Task: estimate the SCAN result for MnGa [P213, #198] (at 5 GPa).
Answer: DOS within ~0.2 eV of EF 0.597 states/eV per atom, spin polarisation near the Fermi level -74.05 % and maximum spin magnetic moment on a single atom 3.217 Bohr magnetons

Q: What does DFT-r2SCAN give for Cd5ZnSeS3Te2 [Cm] (-3% biaxial strain in the (010) plane)?
A: The strain energy is 11.36 meV per atom and the mean in-plane stress σ∥ (positive = tensile) is -2.064 GPa.

Q: What does DFT-r2SCAN give for LiTl4Br3I2 [C2/m, #12]?
A: The harmonic mean of the directional hole effective masses is 0.671 m₀.

Task: estimate the DFT-r2SCAN result for CsRbNa2Ti2O6 [Amm2, #38].
Answer: static dielectric constant ε0 10.4

Q: What does GLLB-SC give for SrCa2TeSe2 [Cm, #8]?
A: The calculated band gap is 3.62 eV.

Q: What does MS2 give for Y2CoRh2Ge [C2/m] (remark: doubtful: it includes the strain energy of another functional's geometry)?
A: The E_f is -0.71 eV per atom.

Q: What does DFT-r2SCAN give for Rb2Li2PtO4 [C2/m, #12] (remark: doubtful)?
A: The harmonic mean of the directional hole effective masses is 2.983 m₀.

Q: What does DFT-HSE06 give for BeCdSi2P4 [I-4, #82]?
A: The calculated band gap is 2.06 eV.

Task: estimate the DFT (LDA) result for AuAlTe2 [I-42d, #122].
Answer: E_f -0.26 eV per atom

Task: estimate the DFT (LDA) result for LaSc2In2Ga [I4/mmm, #139] (remark: doubtful: it includes the strain energy of another functional's geometry).
Answer: mixing energy relative to LaSc2In3 and LaSc2Ga3 in the P4/mmm structure 22.28 meV per atom

Task: estimate the DFT-PBEsol result for Na2LaBiTe4 [P2/m].
Answer: Debye temperature from elastic constants 172.3 K

Q: What does SOGGA give for YIn3GaN5 [R3m, #160] (remark: doubtful: the gap is so narrow that the bands may be inverted)?
A: The harmonic mean of the directional hole effective masses is 0.424 m₀.

Task: estimate the vdW-DF3-opt2 result for CrB-type VB.
Answer: min. optical phonon freq. at Γ (imag. as negative) 282.8 1/cm

Task: estimate the DFT-r2SCAN result for ordered Mg0.75Hg0.25Se [P-43m, #215] (+2.4% biaxial strain in the (111) plane).
Answer: strain energy 8.325 meV per atom and mean in-plane stress σ∥ (positive = tensile) 2.045 GPa

Q: What does DFT (LDA) give for CuAg3Ge2S4Te2 [P1, #1] (remark: doubtful: it includes the strain energy of another functional's geometry)?
A: The E_f is -0.20 eV per atom.

Task: estimate the vdW-DF2 result for HfSnSe4 [P2/m, #10].
Answer: E_f -0.76 eV per atom